crystal; case; functional; remark; mean energy E_d − E_v of the Re-derived d level within the conduction band [eV]; lower edge of the resonant Re d level in the CB with respect to the VBM [eV]; upper limit of the conduction-band Re d level above the valence band maximum (VBM) [eV]; fractional occupancy f of the Re d resonance in the conduction band [%]; projection of the conduction-band Re d level onto the Re atom [%]
2H-MoS2 (P63/mmc) with Re on 12.5% of the Mo sites (2.3×10²¹ cm⁻³); bulk layered crystal, periodic array of neutral dopants, at the undoped r2SCAN+rVV10 lattice, no spin-orbit coupling; TASK on r2SCAN+rVV10 geometries; not checked against measurements; 1.35; 0.830; 1.50; 23; 34